A film, in (010) orientation, of Ca3Pd (ca. 10 Å thick, outermost calcium exchanged for strontium) was studied in HSE06, where its work function φ equals 2.44 eV.